Computed values

At the PBEsol level, RuCo5Al4 (P4/mmm) (at 5 GPa) shows a reflectance (589 nm) of 58.79 %, a refractive index at 193 nm of 1.952 and an extinction coefficient κ (λ = 193 nm) of 1.955.